Calculated properties

Ga substituting for Hf near the a-HfO<sub>2</sub>/a-In<sub>3</sub>GaZn<sub>2</sub>O<sub>8</sub> interface, 1.9 Å from interface 1 in a-HfO<sub>2</sub>, coordinated by 8 O; TASK (remark: one site in one model; a metastable level in HSE06; includes a wider rearrangement of the stack; involves a charge at which the stack's own anions bond to each other; not converged with the cell's size; the same calculation in HSE06 missed its lab check); transition level above valence band of amorphous In3GaZn2O8 (+1/0): 0.50 eV